Computed values

tetragonal NaBTiO4 (space group I-4, no. 82)
functional: HISS
remark: without LO-TO splitting
top optical phonon: 1027 cm-1

orthorhombic Ta3B4 (space group Immm, no. 71)
functional: r²SCAN
remark: without LO-TO splitting
top optical phonon: 775 cm-1

orthorhombic Zr2CN (space group Pmmn, no. 59), on the lattice of Nb2CN
functional: r²SCAN
mean distance to the nearest neighbour: 2.210 Å
mean distance from the Zr site to its 6 nearest neighbours: 2.227 Å

LaZnAsN (space group R3m)
functional: HSE06
theoretical band gap: 0.0 eV